According to LDA, intermetallic Y2PtAl (Amm2, #38) has a calculated E_gap of 0.0 eV.